interstitial P atom beneath the Pt(111) surface, P coverage of 2.1 atoms/nm², most favorable site 2.15 to 4.3 Å beneath the surface
functional: rev-vdW-DF2
remark: a whole plane shifted sideways, so it may depend on the slab's size
lowest of the three P normal-mode frequencies in a rigid host: 263 1/cm
middle of three vibrational eigenfrequencies with only the P atom free to move: 309 1/cm
P local vibrational mode (LVM) frequency, highest of three, host frozen: 467 1/cm

P penetration TS at ScSi(010) (Sc-terminated), axes c < a < b, 1.7 P atoms/nm², between its most stable site on the surface and that 2.15 to 4.3 Å deep
functional: rev-vdW-DF2
remark: run without spin, though it may be magnetic; the saddle leads to a state with a displaced host atom
P local-mode frequency, lower of two normal to the migration path, host frozen: 343 1/cm
higher frequency of the two P modes orthogonal to the reaction coordinate in a rigid host: 397 1/cm